HSE06 run on ordered Hf0.5Zr0.5O2 (No. 7), nearest-neighbor V_O–Sr_Hf pair, polar orthorhombic phase, Hf and Zr in alternate (001) planes, charge +1, spin 1/2, on the O site with 2 Hf and 1 Zr at a mean 2.11 Å, about C1 symmetry, nucleus: Zr with 7 O at 2.06 to 2.29 Å, 2.09 Å from the atom with the most spin (remark: this charge is never the stable one; the isotropic part is numerically unsure by about 3 MHz; the isotropic part lacks core polarization) finished: isotropic ⁹¹Zr HFCC = 13.0 MHz
PBEsol on HSE06 geometries run on monoclinic zirconium(IV) oxide (No. 14), vanadium replacing Zr, charge 0, spin 1/2, about C1 symmetry, nucleus: Zr with 7 O at 2.07 to 2.28 Å, 3.31 Å from the atom with the most spin (remark: hardly checked against measurements for such a metal; the isotropic part is numerically unsure by about 3 MHz; the isotropic part lacks core polarization) finished: isotropic ⁹¹Zr HFCC = -8.06 MHz
HSE06 run on zirconium(IV) silicate (No. 141), nearest-neighbor V_O–La_Zr pair, charge 0, spin 1/2, about Cs symmetry, nucleus: Zr with 7 O at 2.06 to 2.26 Å, 3.17 Å from the atom with the most spin (remark: this charge is never the stable one; the isotropic part is numerically unsure by about 3 MHz; the isotropic part lacks core polarization) finished: isotropic ⁹¹Zr HFCC = 4.19 MHz